Simulation summary

| Formula | Symmetry | System | Method | Remark | Energy of formation [eV] |
|---|---|---|---|---|---|
| NbMo2Se4Te2 | - | neutral Mo vacancy (next to 6 Se) in a sheet, 27-atom cell, from the pure elements | DFT (r2SCAN) | - | 4.76 |
| TiMo7 | R-3m, no. 166 | neutral titanium vacancy, 32-atom cell, Ti-rich | DFT (r2SCAN) | - | 4.12 |
| Hf3Co2Ga4 | P3, no. 143 | neutral gallium-on-hafnium antisite, 27-atom cell, from the pure elements | SevenNet-0 (machine-learned potential) | doubtful: it relaxed to a cell whose proportions differ from the given one's by over 8% | 0.99 |
| Ru2CoNi3Al6 | P3m1, no. 156 | neutral aluminum-on-ruthenium antisite (next to 8 Al, 3 Ni and 3 Ru), 48-atom cell, from the pure elements | MACE-MPA-0 (machine-learned potential) | - | 1.12 |
| LaNi4Au | P-6m2 | neutral Ni vacancy (6-fold site), 36-atom cell, from the pure elements | DFT (PBEsol) | - | 1.10 |
| CoNi2Cu3Al6 | Cmmm | neutral Al-on-Cu antisite (next to 8 Al, 3 Cu and 3 Ni), 24-atom cell, from the pure elements | r2SCAN+rVV10 | - | 1.15 |
| MnAlB | C2/m, no. 12 | neutral aluminum vacancy, 36-atom cell, from the pure elements | SOGGA | doubtful: it includes the strain energy of another functional's geometry | 2.37 |
| Pt2Cu3 | C2/m, no. 12 | neutral copper vacancy (site 1 of 2), 30-atom cell, Pt-rich | hybrid DFT (HSE06) | doubtful: it includes the strain energy of another functional's geometry | 1.15 |
| Sc4In3N7 | Imm2, no. 44 | neutral interstitial hydrogen, 28-atom cell, from the pure elements | DFT (r2SCAN) | - | 1.67 |
| Cs2AgPbCl6 | I4/m, no. 87 | neutral lead vacancy, 40-atom cell, from the pure elements | DFT (r2SCAN) | doubtful | 3.96 |
| AgIn4 | I4/mmm | neutral In vacancy (next to 4 Ag and 8 In), 25-atom cell, Ag-rich | PET-OMat-S (machine-learned potential) | - | 0.25 |
| Hf2ZrSnSe8 | P2/m, no. 10 | neutral interstitial lithium, 24-atom cell, from the pure elements | r2SCAN+D3(BJ) | - | -2.15 |
| ordered GaAs0.8Sb0.2 | I-4, no. 82 | neutral gallium-on-antimony antisite, 40-atom cell, from the pure elements | MACE-MPA-0 (machine-learned potential) | - | 0.71 |
| B4PAsSb2 | I-42m, no. 121 | neutral antimony-on-phosphorus antisite, 40-atom cell, from the pure elements | DFT (PBEsol) | - | 1.44 |
| Ni3ZnSi2 | P6/mmm | neutral Zn vacancy, 36-atom cell, from the pure elements | WC | doubtful: it includes the strain energy of another functional's geometry | 2.14 |
| Ag3SnSe3 | R-3, no. 148 | neutral silver-on-tin antisite, 28-atom cell, from the pure elements | vdW-DF | doubtful: it includes the strain energy of another functional's geometry | 0.49 |